Computed values

surface reaction Mo(CH2CHCH2)(CO)2_ads → Mo(CH2CHCH2)(CO)_ads + CO_ads over Mo(111) by harmonic transition-state theory on optB88-vdW//rev-vdW-DF2 (remark: the same calculation in rev-vdW-DF2 missed its lab check on barriers) -> log10 of the forward rate constant in s⁻¹ at 200 °C 12.1, log10 of the forward rate constant in s⁻¹ at 300 °C 12.3, log10 of the forward rate constant in s⁻¹ at 400 °C 12.4